BEEF-vdW run on CsRb3AuBr3 (Amm2) finished: mixing energy relative to Cs4AuBr3 and Rb4AuBr3 in the Cmmm structure = 4.108 meV/atom